First-principles data

1. ScNiAl2 (space group Cmcm), (001) surface, 10.0 Å film: r2SCAN meta-GGA mean nearest-neighbour (NN) spacing 2.462 angstrom, separation of the film's two opposite outermost atomic planes 9.127 angstrom, shortest interatomic distance 2.382 angstrom
2. Ag4TeO5 (space group I4/m), (100) surface, 12.4 Å film: r2SCAN meta-GGA mean nearest-neighbour (NN) spacing 2.071 angstrom, separation of the film's two opposite outermost atomic planes 11.51 angstrom, shortest interatomic distance 1.862 angstrom